| formula | space group | case | functional | result |
|---|---|---|---|---|
| SrTa2O6 | P4/mmm | - | r2SCAN+U | ρ 7.35 g cm⁻³; ΔE vs. competing phases 26 meV/atom |
| KGd4O2N3 | R-3m | - | PBEsol | ΔE(f → empty bands) in the Hubbard-I limit 7.9 eV |
| cubic CsGeBr3 | Pm-3m | - | r2SCAN+rVV10 | G-modulus 16 GPa; Young's modulus (Y) 41 GPa |
| BaCu2GeSe4 | P2/c | - | r2SCAN | volume 26.8 Å^3/atom |
| RbBiFe2O5 | P2/c | - | r2SCAN+rVV10 | magnetization M 0.00 μB/atom |
| LaGa2Ge2 | R-3m | no spin | r2SCAN | bulk modulus 65 GPa |
| Ni2ZnAl2 | P-3m1 | - | r2SCAN | bulk modulus 141 GPa |
| LiNiAc2O6 | Fm-3m | - | r2SCAN | ρ 8.74 g cm⁻³; ΔE vs. competing phases -1 meV/atom; E_coh per atom 5.54 eV atom⁻¹; total DOS at the Fermi energy 0.77 per eV per atom |